Calculated properties

CuCrHfS4 [Cm]
functional: DFT (r2SCAN)
spacing between the uppermost valence band and the next one of like spin: 0.00 eV

VCu4Zn5 [P4/mmm]
functional: DFT (r2SCAN)
N(EF): 0.28 per eV per atom

potassium ozonide (KO3) [I4/mcm]
functional: DFT (r2SCAN)
density of states effective mass for electrons: 19 m_0
effective density of states at the conduction band edge at 300 K: 2.2e+21 per cm³
spacing of the two lowest conduction bands in the spin channel of the CBM: 0.00 eV
m*_DOS,h: 30 m_0
valence-band effective DOS at 300 K: 4e+21 per cm³
spacing between the uppermost valence band and the next one of like spin: 0.01 eV

Ba2Pt2Au [C2/c]
functional: DFT (r2SCAN)
interband ε2 at 0.5 eV: 21
interband ε2 at 0.75 eV: 23
interband ε2 at 1 eV: 24
interband ε2 at 1.25 eV: 18
interband ε2 at 1.5 eV: 15
interband ε2 at 2 eV: 14